DFT results

With HSE06 on r2SCAN geometries, we obtain for a Zn atom (neighbours O at 1.91, 1.95 and 1.96 Å; H at 1.71 Å; nearest metal Zn at 2.81 Å; 1.71 Å from the defect) at interstitial H (charge 0; as H on metal; nearest metals Zn at 1.7 Å, Zn at 1.9 Å, In at 2.7 Å, Ga at 2.9 Å and Ga at 3.1 Å) in amorphous InGaZnO4 (cooled at 270 K/ps) (remark: a learned potential made the glass; the structure isn't a minimum in HSE06; the isotropic part lacks core polarization; this form is never the stable one in HSE06) an isotropic ⁶⁷Zn hyperfine coupling of 0.3 MHz, a principal ⁶⁷Zn hyperfine value (smallest in size) of -7.6 MHz, a principal ⁶⁷Zn hyperfine value (middle in size) of -13.6 MHz and a principal ⁶⁷Zn hyperfine value (largest in size) of 22.1 MHz.